DFT results

crystal & symmetry & system & functional & result \\
\hline
monoclinic ordered Mg0.5Zn2.5Pd & C2/m, No. 12 & - & DFT-PBEsol & calculated bandgap 0.00 eV \\
antifluorite Li2S & - & - & DFT-PBEsol & ε(0) 7.4 \\
monoclinic Cl2O2Pb2Sr & C2/m, No. 12 & nanosheet, layer count 2 & rVV10 & ionisation energy 6.10 eV \\
(110)-oriented cubic indium nickel antimonide InNiSb surface & F-43m, No. 216 & 8.7 Å thick film & DFT-HSE06 & calculated bandgap 0.00 eV \\
intermetallic HfVGa & - & slab model of the (100) surface, ~9 Å thick, indexed on the ordered crystal's axes & DFT-HSE06 & calculated bandgap 0.00 eV \\
(11-20)-oriented rhombohedral intermetallic MgSc2Au4In surface & R-3m, No. 166 & 4.7 Å thick film & r2SCAN+SOC & D(E) averaged from about 0.2 eV below to about 0.2 eV above E_F 0.569 states/eV per atom \\
In2Al3PAs4 & I-4m2 & neutral In-on-Al antisite (next to 4 As), 30-atom cell, from the pure elements & DFT-r2SCAN & energy of formation 0.55 eV \\
Mg2Zn2Al & P4/mbm & (100) surface, 16.5 Å film & HSEsol & work function φ 3.71 eV \\